amorphous SiO2 with 4.1 OH per nm², tetraisopropoxohafnium adsorbed, 1.45 nm² cell, gas at 10 Pa
functional: transition-state theory on r2SCAN+rVV10
remark: not checked against measurements; one patch of a glass that a learned potential made; the slab has a lower form
log10 of the equilibrium fractional coverage by the intact molecule, ignoring reactions (250 °C): -1.4